Simulation summary

Calculations on Nd$_7$Pt$_3$ [P6$_3$mc, hexagonal] with r2SCAN yield a Nd 5d partial density of states at the Fermi level per eV per Nd atom of 1.29 and a Pt 5d partial density of states at the Fermi level per eV per Pt atom of 0.16.

Calculations on CaNi$_3$Sn$_2$ [P6$_3$/mmc, hexagonal] with r2SCAN yield a Ca 3d partial density of states at the Fermi level per eV per Ca atom of 0.30, a Ni 3d partial density of states at the Fermi level per eV per Ni atom of 0.57, a Sn 5s partial density of states at the Fermi level per eV per Sn atom of 0.041 and a Sn 5p partial density of states at the Fermi level per eV per Sn atom of 0.31.